Formula; Case; Functional; Remark; Harmonic wavenumber [cm-1]
α-cristobalite SiO2(101) slab bearing 4.9 single silanols (≡Si-OH) per square nanometer of surface; "band of the bend of OH bonded to Hf and Si (the lower in wavenumber of 2 such; one mode per cell) at the reacting site before the step Hf-O-H* + SiH(NMe2)3 → Hf-O-SiH(NMe2)2* + HNMe2 (earlier: HfCl4 binds at O-H and loses Cl as HCl, then H2O replaces the grafted group's Cl with OH, releasing HCl (three times)), 1.6 nm² supercell"; DFT-PBEsol; "such values missed their lab check in r2SCAN+rVV10; less sure, as it couples to atoms that were held"; 546